DFT results

intermetallic Mn₂AgAl₃ (P4/mmm, tetragonal) / SCAN+rVV10 / electronic density of states near the Fermi level (within about 0.2 eV) 0.416 states/eV per atom / spin polarization near EF -29.34 % / highest spin magnetic moment among all atomic sites 2.574 μ_B
Rb₂TeO₂F₄ (I4/m, tetragonal), uniaxial [100] strain of -0.75% / GW (G₀W₀@r2SCAN) / theoretical band gap Eg 7.5 eV
C₂₄H₁₄N₂O₂Se₂ (P2₁/c, monoclinic) / HSE06+D3 (remark: doubtful: two programs disagree under rVV10) / electron effective mass 4.54 m0
intermetallic Mo₃Au (Pm3̄n, cubic) / DFT (PBEsol) / formation energy from the elements 0.1 eV per atom
CH₇N₇O₄ (Pc, monoclinic), -2% (001) biaxial strain / HSE06+D3(BJ) (remark: doubtful: the cell isn't fully relaxed) / theoretical minimum direct energy gap 4.049 eV / hole eff. mass (directional harmonic avg.) 4.533 m0 / strain-induced change in total energy 0.283 meV per atom / mean in-plane stress (negative in compression) -0.257 GPa
intermetallic Ni₃Co₂ (C2/c, monoclinic) / MACE-MPA-0 (machine-learned potential) / atomic volume 11 Å³/atom
rubidium silver niobium oxide Rb₂AgNbO₄ (I4̄2m, tetragonal) / DFT (PBEsol) / formation energy from the elements -1.8 eV per atom
intermetallic TiV₂Cr (Immm, orthorhombic) / MACE-MPA-0 (machine-learned potential) / formation energy from the elements 0.0 eV per atom